[HSE06 on r2SCAN geometries] amorphous In2O3, O atom (bonded to 3 In at 2.04 to 2.14 Å), defect-free, quenched sample 3 (remark: such values missed their lab check; a learned potential made the glass): C_Q (e²qQ/h) of ¹⁷O = 5.34 MHz
[r2SCAN meta-GGA] polar orthorhombic ZrO2 (space group 29) with cation-site Gd at 6.25% and compensating O vacancies on 1.56% of the O sublattice, (111) film at -1% biaxial strain, one quasi-random Zr30Gd2O63 cell (remark: not checked against measurements): cell length a = 5.264 Å, b-axis lattice parameter = 5.080 Å, lattice constant c = 5.138 Å
[detailed balance with unit sticking on optB88-vdW//rev-vdW-DF2] surface-bound MoCl3 on silicon-terminated Mo3Si(110) (remark: the same calculation in rev-vdW-DF2 missed its lab check on binding energies): log10 k_des (s⁻¹) at 200 °C = -24.4, log10 k_des (s⁻¹) at 300 °C = -17.0, log10 k_des (s⁻¹) at 400 °C = -11.8
[r2SCAN-D4//PBE0-D3(BJ)] gas-phase reaction RuCl2(CO)3 → RuCl(CO)3 + Cl (remark: not checked against measurements): ΔH_r(T = 298 K) = 310.7 kJ mol⁻¹
[RPBE on r2SCAN+rVV10 geometries] one Sr atom on free-standing graphene with a divacancy whose 4 rim atoms are each terminated by one H (remark: not checked against measurements): E_b for penetration through the sheet, from the landing site = 3.00 eV, barrier to cross the sheet from its most stable binding site = 3.07 eV
[HSE06-D3(BJ)//r2SCAN+rVV10] AlN(0001):H, reaction GaCH3(g) → GaCH3* (adsorption of a growth species), H on three top atoms in four, 1.00 nm² cell (remark: not checked against measurements): E_ads (negative for exothermic adsorption) = -2.99 eV
[DLPNO-CCSD(T)/CBS//B3LYP-D4 plus ωB97M-V/SMD solvation] the aqueous cleavage of the Si-Si bond of SiH(OH)2-SiH3 (a cluster model of silicon) by HF2⁻, 3 further explicit waters, etchant at 1 mol/L, associative path (remark: this method missed its lab check): G(reactant complex) − G(separated reactants) at 25 °C = 13.0 kJ mol⁻¹, activation free energy from the separated reactants to the first transition state (Si–F bond formation) at 25 °C = 55.7 kJ mol⁻¹, ΔG of the first intermediate (adduct) vs. separated reactants at 25 °C = 31.8 kJ mol⁻¹, G(TS2) − G(separated reactants) for the Si–Si bond-breaking step at 25 °C = 58.4 kJ mol⁻¹, Gibbs free energy of the second intermediate (bond cleaved, new group on the central atom) relative to the separated reactants at 25 °C = 36.0 kJ mol⁻¹, Gibbs free energy of TS3 (H transfer) relative to the separated reactants at 25 °C = 41.2 kJ mol⁻¹
[r2SCAN meta-GGA] TiSi2 in Fddd, no. 70, Li hopping between interstitial positions, axes a < b < c (remark: not checked against measurements): E_m along [110] = 0.39 eV, E_m (3D) = 0.63 eV, solution energy at the highest saddle point, relative to bulk Li = 2.84 eV
[r2SCAN+rVV10] amorphous SiO2 with 4.1×10¹⁴ OH/cm², reaction O-H* + Ru(tmm)(CO)3 → O-Ru(CO)3(tmm·H)* (Ru(tmm)(CO)3 = tricarbonyl(trimethylenemethane)ruthenium) at a full inhibitor layer of butanoic acid (bound by nPrCOOH + OH* → C4H7O2* + H2O; 3.4 per nm²), 1.45 nm² cell (remark: not checked against measurements; an unconfirmed saddle; one patch of a glass that a learned potential made; the slab has a lower form): transition-state energy relative to the separated reactants = 1.24 eV, activation energy from the adsorbed state = 1.93 eV, shift of the transition-state energy by the inhibitor, inhibited less uninhibited surface, each at its best site = 1.07 eV
[rev-vdW-DF2] Si(001)-(2×1) surface terminated with hydrogen except at the reaction site, band of the Ge-H stretch of GeH bonded to three Si (one mode per cell) at the reacting site before the step I* + H* → HI(g) (at facing atoms of two dimer rows (Si-I and Ge-H)), 2.4 nm² cell (remark: not checked against measurements): surface-normal component of the infrared intensity per cell = 18 km/mol
[RPBE ΔSCF on r2SCAN+rVV10 geometries] Si-terminated bare CoSi2(111) surface (outermost trilayer Si-Co-Si), Si atom (in C8H21N2Si; bonded to H and 2 N, and to Co of the surface) of reacted SiH2(NEt2)2 (split into C8H21N2Si (on Co and Si) and H (on Co)), coverage 0.91 per nm² (remark: not checked against measurements; other products may be lower): core-level Si 2p3/2 binding-energy shift (relative to Si bonded to 2 H and 2 N in gaseous SiH2(NEt2)2, after adding the adsorbate-free surface's work function) = -0.06 eV
[HSE06 (partly with r2SCAN force constants) + T-matrix and Boltzmann transport] ZnInGaO4 in R3m, no. 160, Fe-for-In substitution (Fe_In), ordered model, charge +2, 3 unpaired electrons, no free-carrier scattering, 1e20 defects/cm³, averaged over directions (remark: the same calculation in r2SCAN missed its lab check on dopants that give free carriers; the defect's scattering is probably a little low; leaves out scattering by the defect's spin or reorientation; the change in the bonds probably reaches beyond the atoms calculated; the real, disordered material conducts heat much less well; probably a little high, from the phonon mesh): phonon thermal conductivity degradation (T = 300 K) = 18 %, extra thermal resistivity at room temperature = 8.9 m K/kW